Calculated properties

Na₂MgGeBr₆ (R3) / r2SCAN+rVV10 shifted to the HSE06 gap / static index of refraction (electronic only) 1.99 / ε_inf 3.97 / refractive index at 589 nm 2.07 / long-wavelength refractive-index anisotropy 0.002 / birefringence at 589 nm 0.000 / constringence 16
Na₂RhF₆ (P4₂/mnm) / r2SCAN shifted to the HSE06 gap / static index of refraction (electronic only) 1.56 / ε_inf 2.44 / refractive index at 589 nm 1.60 / long-wavelength refractive-index anisotropy 0.015 / birefringence at 589 nm 0.017 / lowest photon energy with direct absorption coefficient α_dir ≥ 1 μm⁻¹ 2.42 eV
C₉H₁₁NOS (P1̄) / r2SCAN+rVV10 shifted to the HSE06 gap / static index of refraction (electronic only) 1.80 / ε_inf 3.25 / refractive index at 589 nm 1.85 / long-wavelength refractive-index anisotropy 0.385 / birefringence at 589 nm 0.450 / constringence 21
C₁₃H₁₃AgN₄O₄S (P1̄) / r2SCAN+rVV10 shifted to the HSE06 gap / static index of refraction (electronic only) 1.85 / ε_inf 3.41 / refractive index at 589 nm 1.91 / long-wavelength refractive-index anisotropy 0.448 / birefringence at 589 nm 0.515 / constringence 19
Sr2CdBiSb (Cmc21) / r2SCAN+rVV10 shifted to the HSE06 gap / static index of refraction (electronic only) 3.38 / ε_inf 11.4 / refractive index at 589 nm 4.15 / long-wavelength refractive-index anisotropy 0.145 / birefringence at 589 nm 0.454 / lowest photon energy with direct absorption coefficient α_dir ≥ 1 μm⁻¹ 0.84 eV
AgAlS2 (Pna21) / r2SCAN shifted to the HSE06 gap / static index of refraction (electronic only) 2.26 / ε_inf 5.11 / refractive index at 589 nm 2.35 / long-wavelength refractive-index anisotropy 0.040 / birefringence at 589 nm 0.047 / constringence 19 [experimental value: AgAlS2 (chalcopyrite, I-42d): refractive index = 2.3]
Y3Ag4ScS8 (R-3m) / r2SCAN+rVV10 shifted to the HSE06 gap / static index of refraction (electronic only) 2.59 / ε_inf 6.72 / refractive index at 589 nm 2.77 / long-wavelength refractive-index anisotropy 0.094 / birefringence at 589 nm 0.133 / lowest photon energy with direct absorption coefficient α_dir ≥ 1 μm⁻¹ 3.02 eV
CsAt₂ (I4/mmm) / r2SCAN shifted to the HSE06 gap+SOC / static index of refraction (electronic only) 2.70 / ε_inf 7.29 / long-wavelength refractive-index anisotropy 1.973 / birefringence at 589 nm 0.493 / lowest photon energy with direct absorption coefficient α_dir ≥ 1 μm⁻¹ 1.29 eV / theoretical absorption edge offset above E_g 0.01 eV
NaWF₆ (C2/m) / r2SCAN+U shifted to the HSE06 gap / static index of refraction (electronic only) 1.47 / ε_inf 2.16 / refractive index at 589 nm 1.49 / long-wavelength refractive-index anisotropy 0.011 / birefringence at 589 nm 0.015 / lowest photon energy with direct absorption coefficient α_dir ≥ 1 μm⁻¹ 6.11 eV
LiTa₂SbO₈ (Cmmm) / r2SCAN shifted to the HSE06 gap / static index of refraction (electronic only) 2.05 / ε_inf 4.18 / refractive index at 589 nm 2.09 / long-wavelength refractive-index anisotropy 0.180 / birefringence at 589 nm 0.193 / constringence 35
SnO₂Se₂Cl₈ (C2/c) / r2SCAN+rVV10 shifted to the HSE06 gap / static index of refraction (electronic only) 1.90 / ε_inf 3.60 / refractive index at 589 nm 1.95 / long-wavelength refractive-index anisotropy 0.123 / birefringence at 589 nm 0.143 / constringence 21
C₉H₂₁AuBr₅P (Cc) / r2SCAN+rVV10 shifted to the HSE06 gap / static index of refraction (electronic only) 1.95 / ε_inf 3.81 / refractive index at 589 nm 2.08 / long-wavelength refractive-index anisotropy 0.240 / birefringence at 589 nm 0.319 / lowest photon energy with direct absorption coefficient α_dir ≥ 1 μm⁻¹ 2.75 eV
NaAsS2 (P21/c) / r2SCAN shifted to the HSE06 gap / static index of refraction (electronic only) 2.40 / ε_inf 5.77 / refractive index at 589 nm 2.71 / long-wavelength refractive-index anisotropy 0.248 / birefringence at 589 nm 0.351 / lowest photon energy with direct absorption coefficient α_dir ≥ 1 μm⁻¹ 2.23 eV
Ca₁₂Al₁₄O₃₃ (I4̄) / r2SCAN shifted to the HSE06 gap / static index of refraction (electronic only) 1.62 / ε_inf 2.62 / refractive index at 589 nm 1.64 / long-wavelength refractive-index anisotropy 0.010 / birefringence at 589 nm 0.010 / constringence 43 [experimental value: Ca12Al14O33 (cubic, I-43d): refractive index = 1.608 (at 589 nm, may contain some hydroxyl)]
Ba₂EuPuO₆ (P2₁/c) / r2SCAN shifted to the HSE06 gap / static index of refraction (electronic only) 2.04 / ε_inf 4.15 / refractive index at 589 nm 2.11 / long-wavelength refractive-index anisotropy 0.053 / birefringence at 589 nm 0.084 / constringence 13
Bi2VSe4 (C2/m) / r2SCAN+rVV10 shifted to the HSE06 gap / static index of refraction (electronic only) 3.41 / ε_inf 11.7 / refractive index at 589 nm 3.79 / long-wavelength refractive-index anisotropy 0.248 / birefringence at 589 nm 0.816 / lowest photon energy with direct absorption coefficient α_dir ≥ 1 μm⁻¹ 1.53 eV